First-principles data

- Mn$_3$Ge$_5$ (0 0 1) surface (space group P$\bar{4}$n2), outermost layer Mn, subsurface 2 Ge: r²SCAN electron work function 4.23 eV
- Rh$_2$MoO$_6$ (0 0 1) surface (space group P4$_2$/mnm), outermost layer Rh, subsurface 2 O: r²SCAN electron work function 4.22 eV
- BaHgSn (10$\bar{1}$1) surface (space group P6$_3$/mmc), outermost layer Hg, subsurface Sn: r²SCAN electron work function 3.80 eV
- Nd4MgIr (space group F-43m), (100) surface, ending in half a plane of Mg over Nd: r²SCAN electron work function 3.10 eV
- HfZr4TiSi4 (space group P4/m), (110) surface, ending in Si over Zr2Si2: r²SCAN electron work function 4.53 eV
- ScIr$_3$B$_2$ (11$\bar{2}$1) surface (space group P6/mmm), outermost layer ScIr$_2$B$_2$, subsurface Ir: r²SCAN electron work function 4.93 eV
- HP-LaPdSn (0001) surface, outermost layer Pd$_2$Sn$_3$, subsurface La$_3$Pd: r²SCAN electron work function 4.58 eV
- Ta$_{10}$W (4 0 $\bar{3}$) surface (space group C2/m), outermost layer Ta$_{10}$W, subsurface Ta$_{10}$W: r²SCAN electron work function 4.84 eV
- SrRhGe$_3$ (0 0 1) surface (space group I4mm), outermost layer a half layer of Sr, subsurface Ge: r²SCAN electron work function 2.60 eV
- NbPt$_2$Zn (1 0 1) surface (space group P4/mmm), outermost layer Zn, subsurface Pt: r²SCAN electron work function 4.41 eV
- WFeB (0 0 1) surface (space group Pnma), outermost layer Fe, subsurface B: r²SCAN electron work function 4.28 eV
- La$_4$IrO$_7$ (2 0 $\bar{1}$) surface (space group C2/m), outermost layer O, subsurface La: r²SCAN electron work function 3.45 eV